- Mg5S4SeTeZn (Pm, monoclinic): PET-MAD-S 1.6 (machine-learned potential) bulk elastic modulus 54 GPa
- Be4CdS3Te2 (Imm2, orthorhombic): PET-OMAD-S (machine-learned potential) bulk elastic modulus 70 GPa